Mn₂Ga₂Si (P-3m1, trigonal), (0001) slab, 5.0 Å film
functional: GGA-PBEsol
work function φ: 4.62 eV

Sr4Mg3Ag (P4/mmm), (110) surface, 14.3 Å film
functional: HISS
work function φ: 2.80 eV

Cr₂AlC (R-3m, rhombohedral), Ga(Al), 1 in 7
functional: GGA-PBEsol
unit-cell parameter a: 2.811 Å
lattice parameter c: 19.22 Å
mean distance between the dopant and its 12 nearest neighbours: 2.756 Å
per-atom volume change ΔV/V_0: -0.087 %

Sr2ZnPBi (Cmc21), (100) surface, 8.8 Å film
functional: r²SCAN
E_vac − E_CBM: 2.71 eV